polar orthorhombic HfO₂ (space group 29) with cation-site Be at 3.12% and compensating O vacancies on 1.56% of the O sublattice, 0 GPa, Hf₃₁BeO₆₃ quasirandom supercell, single configuration, single domain, 1-axis on the long axis, 3-axis on the polarization vector as defined from cubic fluorite
functional: HSE06
remark: not checked against measurements
e33: -1.59 C m⁻²
e31: -1.86 C m⁻²
e32: -1.48 C m⁻²
e15: -0.25 C m⁻²
e24: 0.46 C m⁻²

Pca2₁ ZrO₂ with 12.5% Ti on the cation sites, (111) thin film under 0% epitaxial strain, equal biaxial, one Zr₂₈Ti₄O₆₄ SQS supercell, single-domain, Cartesian 1 along the longest lattice vector of the polar cell, 3 along +P with fluorite as the zero of polarization
functional: LDA
remark: not checked against measurements
e33: -2.20 C m⁻²
e31: -2.25 C m⁻²
e32: -2.25 C m⁻²
e15: -0.41 C m⁻²
e24: 0.87 C m⁻²

polar orthorhombic (Pca21) ZrO₂ with Al on 6.25% of the cation sites and compensating vacancies on 1.56% of the O sites, with the dopants filling adjacent cation planes in turn, normal to the polar phase's b axis, stress-free Zr₃₀Al₂O₆₃ cell, monodomain, 1 = long axis, 3 = polarization direction with fluorite as the nonpolar reference
functional: r²SCAN+rVV10
remark: not checked against measurements
e33: -1.83 C m⁻²
e31: -1.78 C m⁻²
e32: -1.89 C m⁻²
e15: -0.22 C m⁻²
e24: 0.89 C m⁻²

Zn-Ti co-doped wurtzite AlN with 16.7% Zn and 16.7% Ti on the cation sites, (0001) film, +3% biaxial strain, one Al₃₂Zn₈Ti₈N₄₈ SQS, single-domain
functional: LDA
remark: not checked against measurements
e33: 2.99 C m⁻²
e31: -0.44 C m⁻²
e15: -0.11 C m⁻²
effective thin-film piezoelectric coefficient e31,f: -2.41 C m⁻²

polar orthorhombic (Pca21) Hf0.5Zr0.5O2 with Ce on 6.25% of the cation sites, (001) film at -3% biaxial strain, one quasi-random Hf15Zr15Ce2O64 cell, single domain, axis 1 the long one and 3 along the polarization as counted from fluorite
functional: LDA
remark: not checked against measurements; functionals disagree widely
e33: -0.84 C m⁻²

Pca2₁ ZrO₂ with 6.25% Ge on the cation sites, (001) thin film under +2% epitaxial strain, equal biaxial, one Zr₃₀Ge₂O₆₄ SQS supercell, single-domain, Cartesian 1 along the longest lattice vector of the polar cell, 3 along +P with fluorite as the zero of polarization
functional: r²SCAN+rVV10
remark: not checked against measurements
e33: -2.29 C m⁻²
e31: -2.93 C m⁻²
e32: -2.00 C m⁻²
e15: -0.54 C m⁻²
e24: 0.79 C m⁻²

polar orthorhombic HfO₂ (space group 29) with cation-site Be at 6.25% and compensating O vacancies on 3.12% of the O sublattice, 0 GPa, Hf₃₀Be₂O₆₂ quasirandom supercell, single configuration, single domain, 1-axis on the long axis, 3-axis on the polarization vector as defined from cubic fluorite
functional: PBEsol
remark: not checked against measurements
e33: -1.10 C m⁻²
e31: -1.30 C m⁻²
e32: -1.16 C m⁻²
e15: -0.03 C m⁻²
e24: 0.75 C m⁻²

Al₀.₇₅Sc₀.₂₅N (wurtzite), Ga content 50% of cation sites, σ = 0, monodomain, single SQS configuration, Ga₂₄Sc₁₂Al₁₂N₄₈
functional: HSE06
remark: not checked against measurements
e33: 1.65 C m⁻²
e31: -0.56 C m⁻²
e15: -0.27 C m⁻²
effective thin-film piezoelectric coefficient e31,f: -1.30 C m⁻²

Ga-Gd co-doped wurtzite AlN with 8.33% Ga and 8.33% Gd on the cation sites, σ = 0, monodomain, single SQS configuration, Al₄₀Ga₄Gd₄N₄₈
functional: r2SCAN
remark: not checked against measurements
e33: 1.43 C m⁻²
e31: -0.54 C m⁻²
e15: -0.36 C m⁻²
effective thin-film piezoelectric coefficient e31,f: -1.01 C m⁻²

polar orthorhombic (Pca21) ZrO2 with Lu on 6.25% of the cation sites and Ta on 6.25% of the cation sites, stress-free, one quasi-random Zr28Lu2Ta2O64 cell, single domain, axis 1 the long one and 3 along the polarization as counted from fluorite
functional: LDA
remark: not checked against measurements
e33: -1.72 C m⁻²
e31: -1.26 C m⁻²
e32: -1.64 C m⁻²
e15: -0.18 C m⁻²
e24: 0.79 C m⁻²

Pca2₁ HfO₂ with 6.25% Ce on the cation sites, (111) thin film under 0% epitaxial strain, equal biaxial, one Hf₃₀Ce₂O₆₄ SQS supercell, single-domain, Cartesian 1 along the longest lattice vector of the polar cell, 3 along +P with fluorite as the zero of polarization
functional: LDA
remark: not checked against measurements
e33: -1.51 C m⁻²
e31: -1.22 C m⁻²
e32: -1.35 C m⁻²
e15: -0.11 C m⁻²
e24: 0.72 C m⁻²

GaN (wurtzite), B content 4.17% of cation sites, (0001) film, -1% biaxial strain, one Ga₄₆B₂N₄₈ SQS, single-domain
functional: r²SCAN+rVV10
remark: not checked against measurements
e33: 0.62 C m⁻²
e31: -0.52 C m⁻²
e15: -0.34 C m⁻²
effective thin-film piezoelectric coefficient e31,f: -0.67 C m⁻²

Mg-V co-doped wurtzite AlN with 4.17% Mg and 2.08% V on the cation sites, σ = 0, monodomain, single SQS configuration, Al₄₅Mg₂VN₄₈
functional: LDA
remark: not checked against measurements
e33: 1.71 C m⁻²
e31: -0.66 C m⁻²
e15: -0.34 C m⁻²
effective thin-film piezoelectric coefficient e31,f: -1.22 C m⁻²

Hf₀.₅Zr₀.₅O₂:Ge (polar orthorhombic, Pca2_1) with Ge on 6.25% of cation sites and 1.56% of O sites vacant, the vacancies uncompensated, 0 GPa, Hf₁₅Zr₁₅Ge₂O₆₃ quasirandom supercell, single configuration, single domain, 1-axis on the long axis, 3-axis on the polarization vector as defined from cubic fluorite
functional: r²SCAN+rVV10
remark: not checked against measurements
e33: -1.65 C m⁻²
e31: -1.72 C m⁻²
e32: -1.65 C m⁻²
e15: -0.49 C m⁻²
e24: 0.81 C m⁻²

wurtzite GaN with Zn on 16.7% of the cation sites and Ge on 16.7% of the cation sites, stress-free, one quasi-random Ga32Zn8Ge8N48 cell, single domain
functional: HSE06
remark: not checked against measurements
e33: 0.68 C m⁻²
e31: -0.39 C m⁻²
e15: -0.27 C m⁻²
effective thin-film piezoelectric coefficient e31,f: -0.56 C m⁻²

polar orthorhombic ZrO₂ (space group 29) with cation-site Ba at 3.12% and compensating O vacancies on 1.56% of the O sublattice, (111) thin film under -3% epitaxial strain, equal biaxial, one Zr₃₁BaO₆₃ SQS supercell, single-domain, Cartesian 1 along the longest lattice vector of the polar cell, 3 along +P with fluorite as the zero of polarization
functional: PBEsol
remark: not checked against measurements
e33: -2.88 C m⁻²
e31: -1.22 C m⁻²
e32: -2.57 C m⁻²
e15: -0.14 C m⁻²
e24: 0.77 C m⁻²

AlN (wurtzite), In content 4.17% of cation sites, σ = 0, monodomain, single SQS configuration, Al₄₆In₂N₄₈
functional: LDA
remark: not checked against measurements
e33: 1.59 C m⁻²
e31: -0.66 C m⁻²
e15: -0.37 C m⁻²
effective thin-film piezoelectric coefficient e31,f: -1.14 C m⁻²

wurtzite GaN with Gd on 8.33% of the cation sites, (0001) film at -2% biaxial strain, one quasi-random Ga44Gd4N48 cell, single domain
functional: r²SCAN+rVV10
remark: not checked against measurements
e33: 0.70 C m⁻²
e31: -0.64 C m⁻²
e15: -0.44 C m⁻²
effective thin-film piezoelectric coefficient e31,f: -0.87 C m⁻²

scandium-doped wurtzite GaN (25% of cation sites) with dopants filling consecutive basal planes in turn, variable-cell relaxation to zero stress, Ga₃₆Sc₁₂N₄₈ supercell, single-domain state
functional: HSE06
remark: not checked against measurements
e33: 0.80 C m⁻²
e31: -0.33 C m⁻²
e15: -0.39 C m⁻²
effective thin-film piezoelectric coefficient e31,f: -0.59 C m⁻²

wurtzite GaN with Li on 8.33% of the cation sites and Hf on 16.7% of the cation sites, stress-free, one quasi-random Ga36Hf8Li4N48 cell, single domain
functional: LDA
remark: not checked against measurements
e33: 1.69 C m⁻²
e31: -0.45 C m⁻²
e15: -0.31 C m⁻²
effective thin-film piezoelectric coefficient e31,f: -1.18 C m⁻²

cation-deficient wurtzite Al₀.₆₇Sc₀.₃₃N with 6.25% of cation sites vacant to compensate Ge on 18.8% of cation sites, σ = 0, monodomain, single SQS configuration, Al₂₀Sc₁₆Ge₉N₄₈
functional: LDA
remark: not checked against measurements
e33: 2.69 C m⁻²
e31: -0.57 C m⁻²
e15: -0.24 C m⁻²
effective thin-film piezoelectric coefficient e31,f: -2.24 C m⁻²

polar orthorhombic (Pca21) ZrO2 with La on 6.25% of the cation sites and compensating vacancies on 1.56% of the O sites, (111) film at +2% biaxial strain, one quasi-random Zr30La2O63 cell, single domain, axis 1 the long one and 3 along the polarization as counted from fluorite
functional: r²SCAN+rVV10
remark: not checked against measurements
e33: -1.74 C m⁻²
e31: -2.95 C m⁻²
e32: -2.60 C m⁻²
e15: -0.40 C m⁻²
e24: 0.71 C m⁻²

polar orthorhombic (Pca21) Hf0.5Zr0.5O2 with Y on 6.25% of the cation sites and Ta on 6.25% of the cation sites, (001) film at +2% biaxial strain, one quasi-random Hf14Zr14Y2Ta2O64 cell, single domain, axis 1 the long one and 3 along the polarization as counted from fluorite
functional: LDA
remark: not checked against measurements
e33: -2.21 C m⁻²
e31: -2.36 C m⁻²
e32: -1.77 C m⁻²
e15: -0.45 C m⁻²
e24: 0.59 C m⁻²

AlN (wurtzite), Gd content 16.7% of cation sites, (0001) film, +3% biaxial strain, one Al₄₀Gd₈N₄₈ SQS, single-domain
functional: r2SCAN
remark: not checked against measurements
e33: 2.09 C m⁻²
e31: -0.49 C m⁻²
e15: -0.17 C m⁻²
effective thin-film piezoelectric coefficient e31,f: -1.36 C m⁻²